First-principles data

| Crystal | Symmetry | System | Theory | Remark | Result |
|---|---|---|---|---|---|
| YSbSe3 | P21/m, #11 | V_Se, crystallographic site 2e, x/a = 0.42, y/b = 0.25, z/c = 0.34 | HSE06 | further charges may be stable | transition level above valence band (+2/0) 0.74 eV; transition level below conduction band (+2/0) 0.60 eV; transition level above valence band (0/-1) 1.10 eV; transition level below conduction band (0/-1) 0.23 eV |
| BaMgO2 | Cmcm, #63 | Li_Mg | r2SCAN with HSE06 band edges | further charges may be stable | transition level above valence band (0/-1) 1.09 eV; transition level below conduction band (0/-1) 3.59 eV |
| w-aluminium nitride | - | S_N-Zn_Al associate | r2SCAN | - | transition level above valence band (+1/0) 0.02 eV |
| monoclinic ZrO2 | P21/c | La on Zr's site next to Ti on Zr's site | PBE0 | the host may rearrange around La_Zr–Ti_Zr(+1) | transition level above valence band (+1/0) 0.69 eV |
| wurtzite-stannite Cu2HgGeS4 | Pmn21 | Ge on Cu's site | HSE06 | - | transition level above valence band (+3/+1) 0.17 eV; transition level below conduction band (+3/+1) 1.02 eV |
| alpha-quartz SiO2 | P3221 | As on Si's site next to Mg on Si's site | r2SCAN | As_Si–Mg_Si(-3) has rearranged away from the named sites; the host may rearrange around As_Si–Mg_Si(-3); As_Si–Mg_Si(-3) may not be converged | transition level above valence band (-1/-3) 5.51 eV |
| rhombohedral dibismuth tritelluride | - | N_Te, Wyckoff site 6c, atomic coordinates 0, 0, 0.21 | HSE06 | - | transition level above valence band (0/-1) 0.00 eV; transition level below conduction band (0/-1) 0.87 eV |
| BaGa2Ge2O8 | P21/c | O vacancy, site 4e at 0.01 0.08 0.3 | HSE06 | further charges may be stable | transition level above valence band (+2/0) 2.34 eV; transition level below conduction band (+2/0) 2.98 eV |